Calculated properties

[RPBE//rev-vdW-DF2] CHCCC adsorbed on the Mo (110) facet (remark: the same calculation in rev-vdW-DF2 missed its lab check): ΔE_form (ref. CH4(g) and H2(g)) = 4.89 eV
[r2SCAN+rVV10//rev-vdW-DF2] CH3C(O)CHC(CH2)O(ads) on Si-precovered Ru(0001) with an Si areal density of 15.7 × 10^14 cm⁻², 1.59 nm² cell (remark: the same calculation in rev-vdW-DF2 missed its lab check on clean surfaces; the search may have missed a lower arrangement of the layer): formation energy w.r.t. CH4(g) + H2O(g) + H2(g) = 3.33 eV
[DD-PBE0] H_i in a-InGaZnO4 (quench rate 270 K/ps), mean over sites, Fermi level at the conduction band minimum, against ½H2 (remark: a learned potential made the glass; not checked against measurements): E^f (q = +1) = -0.29 eV, E_f (q = -1, hydride only at q = -1) = 0.47 eV